transition-state theory on r2SCAN+rVV10 predicts that the reaction O-H* + HfCl4 → O-HfCl3* + HCl at a full inhibitor layer of acetylacetone (enol) (bound by Hacac + OH* → C5H7O2* + H2O; 3.1 per nm²) on amorphous Ta2O5 with 4.7 OH per 100 Å² of surface (at a gas pressure of 10 Pa, in a 1.27 nm² simulation cell) (remark: not checked against measurements; one patch of a glass that a learned potential made; the slab has a lower form; with estimated vibrations) has a log10 k in s⁻¹ for the product desorption step at 250 °C of 11.9 and a lg of the reactive collision probability at the surface at 250 °C of 0.0.
transition-state theory on r2SCAN+rVV10 gives the reaction O-H* + Ru(EtCp)2 → O-Ru(EtCp)* + EtCpH (Ru(EtCp)2 = bis(ethylcyclopentadienyl)ruthenium) at a full inhibitor layer of pivalic acid (bound by tBuCOOH + OH* → C5H9O2* + H2O; 0.7 per nm²) on methylated a-SiO2 representing SiOCH, with surface densities of 2.8 nm⁻² for Si-CH3 and 1.4 nm⁻² for OH (at a gas pressure of 10 Pa, in a 1.45 nm² simulation cell) (remark: not checked against measurements; one patch of a glass that a learned potential made; the slab may have a lower form; with estimated vibrations) a log10 k in s⁻¹ for the product desorption step at 250 °C of 6.7 and a lg of the reactive collision probability at the surface at 250 °C of -22.8.
transition-state theory on optB88-vdW//r2SCAN+rVV10 predicts that the reaction [C6H4N3]* + MoO2Cl2 → Cl* + [C6H4N3]MoO2Cl at a full inhibitor layer of benzotriazole (bound by benzotriazole + NH2* → C6H4N3* + NH3; 3.4 per nm²), less one molecule per cell, on amorphous Si3N4, surface groups: 4.3 NH2/nm² + 4.3 NH/nm² (at a gas pressure of 10 Pa, in a 1.16 nm² simulation cell) (remark: not checked against measurements; its edge-sharing tetrahedra may be unusually reactive; one patch of a glass that a learned potential made; the slab has a lower form; with estimated vibrations) has a log10 k in s⁻¹ for the product desorption step at 400 °C of 12.0.
transition-state theory on r2SCAN+rVV10 gives the reaction WCl4* + H2 → WHCl3* + HCl on amorphous Al2O3 with 7.2 OH nm⁻² after the reaction O-H* + WCl5 → O-WCl4* + HCl (at a gas pressure of 10 Pa, in a 1.11 nm² simulation cell) (remark: not checked against measurements; one patch of a glass that a learned potential made; the precursor's own reaction is doubtful; the slab has a lower form) a log10 k in s⁻¹ for the product desorption step at 250 °C of 11.2 and a lg of the reactive collision probability at the surface at 250 °C of -12.8.